According to r2SCAN with HSE06 band edges, Zn on ZnSe(001) (remark: this method failed a lab check: a barrier's change between two contacts on one III–V crystal; this method failed a lab check: a barrier's change between two nitrides or other such compounds on Si or Ge) has a Φ_Bn of 0.636 eV and a Φ_Bp of 1.65 eV. In experiments on Zn on ZnSe, the Schottky barrier for electrons is 0.85 eV ((001) face, laterally homogeneous contact).